| crystal | system | method | remark | shortest O-Al bond distance [angstrom] | length of the longest oxygen–aluminum bond [angstrom] |
|---|---|---|---|---|---|
| hydroxyl-covered α-Al2O3(0001) bearing 5.1 bridging and 5.1 terminal OH per nm² | surface O atom (bonded to 3 Al; 2.3 Å below the adsorbate-free surface's top heavy atom) beside the adsorbed product of the step O-H* + ZrCp(NMe2)3 → O-Zr(C5H5)(NMe2)2* + HNMe2, surface concentration Γ = 0.73 nm⁻² | r²SCAN+rVV10 | the product may have lower forms | 1.72 | 1.89 |